Computed values

When CaBaSi (space group P4/nmm) is calculated with the study of doping limits (r2SCAN+rVV10, against HSE06's band edges), the p-type doping limit above the valence-band top is -0.21 eV and the n-type doping limit below the conduction-band bottom is -1.17 eV.
When ordered NaSe₀.₅S₀.₅ (space group P6̄m2) is calculated with the study of doping limits (r2SCAN+rVV10, against HSE06's band edges), the p-type doping limit above the valence-band top is -0.51 eV.
When Sr4PbO5 (space group I4) is calculated with the study of doping limits (r2SCAN, against HSE06's band edges), the p-type doping limit above the valence-band top is 0.41 eV and the n-type doping limit below the conduction-band bottom is 1.85 eV.
We ran the study of doping limits (r2SCAN, against HSE06's band edges) on Al₉AgP₄Se₈ (space group C2) and found that its p-type doping limit above the valence-band top is 0.55 eV, its n-type doping limit below the conduction-band bottom is 0.72 eV and its lower doping limit is 0.55 eV.
We ran the study of doping limits (r2SCAN+rVV10, against HSE06's band edges) on B9C2N9 (space group Pm) and found that its p-type doping limit above the valence-band top is -0.56 eV and its n-type doping limit below the conduction-band bottom is 0.21 eV.
We ran the study of doping limits (r2SCAN+rVV10, against HSE06's band edges) on GaCsSb₄Si₂Se₁₂ (space group P4̄2c) and found that its p-type doping limit above the valence-band top is 1.02 eV, its n-type doping limit below the conduction-band bottom is 0.72 eV and its lower doping limit is 0.72 eV.
We ran the study of doping limits (r2SCAN, against HSE06's band edges) on NiGe₂O₆ (space group P4₂/mnm) and found that its p-type doping limit above the valence-band top is 0.03 eV.
We ran the study of doping limits (r2SCAN+rVV10, against HSE06's band edges) on ordered Mg₀.₅Cd₀.₅Te (space group P3̄m1) and found that its p-type doping limit above the valence-band top is -0.08 eV and its n-type doping limit below the conduction-band bottom is -0.61 eV.
When Zr2N2Se (space group P-3m1) is calculated with the study of doping limits (r2SCAN, against HSE06's band edges), the p-type doping limit above the valence-band top is 0.00 eV and the n-type doping limit below the conduction-band bottom is -1.37 eV.
We ran the study of doping limits (r2SCAN, against HSE06's band edges) on MgTa2O6 (space group P42/mnm) and found that its p-type doping limit above the valence-band top is 1.73 eV and its n-type doping limit below the conduction-band bottom is 0.13 eV.
When sodium cuprate(III) (space group C2/m) is calculated with the study of doping limits (r2SCAN, against HSE06's band edges), the p-type doping limit above the valence-band top is 0.27 eV and the n-type doping limit below the conduction-band bottom is -1.19 eV.
We ran the study of doping limits (r2SCAN+rVV10, against HSE06's band edges) on CdZn2Sn3N6 (space group P21) and found that its p-type doping limit above the valence-band top is 1.32 eV and its n-type doping limit below the conduction-band bottom is -1.49 eV.
When pyrite-type MgSe₂ is calculated with the study of doping limits (r2SCAN+rVV10, against HSE06's band edges), the p-type doping limit above the valence-band top is -0.12 eV, the n-type doping limit below the conduction-band bottom is 0.79 eV and the lower doping limit is -0.12 eV.
When delafossite copper scandium oxide (space group R3̄m) is calculated with the study of doping limits (r2SCAN, against HSE06's band edges), the p-type doping limit above the valence-band top is -0.48 eV and the n-type doping limit below the conduction-band bottom is 1.68 eV.
When B₇C₂N₇ (space group Cm) is calculated with the study of doping limits (r2SCAN+rVV10, against HSE06's band edges), the p-type doping limit above the valence-band top is -1.09 eV, the n-type doping limit below the conduction-band bottom is -0.46 eV and the higher doping limit is -0.46 eV.
When SnGaSbO₆ (space group P4₂nm) is calculated with the study of doping limits (r2SCAN, against HSE06's band edges), the p-type doping limit above the valence-band top is 2.25 eV and the n-type doping limit below the conduction-band bottom is -0.27 eV.
When Si₅O₄Se₆ (space group I4̄) is calculated with the study of doping limits (r2SCAN, against HSE06's band edges), the p-type doping limit above the valence-band top is -1.15 eV.
We ran the study of doping limits (r2SCAN+rVV10, against HSE06's band edges) on TlInSe2 (space group R-3m) and found that its p-type doping limit above the valence-band top is -0.56 eV and its n-type doping limit below the conduction-band bottom is -0.44 eV.
We ran the study of doping limits (r2SCAN+rVV10, against HSE06's band edges) on Mg₂Pb₃Se₅ (space group R3̄m) and found that its p-type doping limit above the valence-band top is -0.97 eV and its n-type doping limit below the conduction-band bottom is 0.33 eV.
We ran the study of doping limits (r2SCAN+rVV10, against HSE06's band edges) on Hf2SeS3 (space group P-3m1) and found that its p-type doping limit above the valence-band top is 0.49 eV and its n-type doping limit below the conduction-band bottom is -1.19 eV.
When VGa₃O₇ (space group R3m) is calculated with the study of doping limits (r2SCAN, against HSE06's band edges), the p-type doping limit above the valence-band top is 1.91 eV.
We ran the study of doping limits (r2SCAN, against HSE06's band edges) on LiCs₂Ge₃As (space group P2₁3) and found that its p-type doping limit above the valence-band top is 0.54 eV, its n-type doping limit below the conduction-band bottom is 0.76 eV and its lower doping limit is 0.54 eV.
We ran the study of doping limits (r2SCAN, against HSE06's band edges) on Rh₂ZnSe₄ (space group Fd3̄m) and found that its p-type doping limit above the valence-band top is 0.10 eV and its n-type doping limit below the conduction-band bottom is 0.16 eV.
We ran the study of doping limits (r2SCAN, against HSE06's band edges) on NaK₂As (space group P6₃/mmc) and found that its p-type doping limit above the valence-band top is -0.32 eV and its n-type doping limit below the conduction-band bottom is -0.80 eV.
We ran the study of doping limits (r2SCAN+rVV10, against HSE06's band edges) on Ga₂GeSe₂Br₂ (space group R3̄m) and found that its p-type doping limit above the valence-band top is 0.07 eV.
When CdZn19Sn20N40 (space group P-4) is calculated with the study of doping limits (r2SCAN, against HSE06's band edges), the p-type doping limit above the valence-band top is 1.44 eV and the n-type doping limit below the conduction-band bottom is -1.36 eV.
When magnesium telluride (space group Pm3̄n) is calculated with the study of doping limits (r2SCAN, against HSE06's band edges), the p-type doping limit above the valence-band top is -0.14 eV, the n-type doping limit below the conduction-band bottom is -0.03 eV and the higher doping limit is -0.03 eV.
We ran the study of doping limits (r2SCAN, against HSE06's band edges) on AlGaTeO₆ (space group P4₂nm) and found that its p-type doping limit above the valence-band top is 1.02 eV and its n-type doping limit below the conduction-band bottom is -0.08 eV.
We ran the study of doping limits (r2SCAN+rVV10, against HSE06's band edges) on InBiBa₂Se₅ (space group Pnma) and found that its p-type doping limit above the valence-band top is 0.09 eV, its n-type doping limit below the conduction-band bottom is 0.60 eV and its higher doping limit is 0.60 eV.
We ran the study of doping limits (r2SCAN, against HSE06's band edges) on ZnO2 (space group Pnnm) and found that its p-type doping limit above the valence-band top is -0.54 eV and its n-type doping limit below the conduction-band bottom is 1.75 eV.
We ran the study of doping limits (r2SCAN, against HSE06's band edges) on Zn2Mo3O8 (space group R-3m) and found that its p-type doping limit above the valence-band top is 1.33 eV and its n-type doping limit below the conduction-band bottom is -0.25 eV.
We ran the study of doping limits (r2SCAN+rVV10, against HSE06's band edges) on SnHg₂Se₄ (space group I4̄) and found that its p-type doping limit above the valence-band top is 0.38 eV and its n-type doping limit below the conduction-band bottom is -0.49 eV.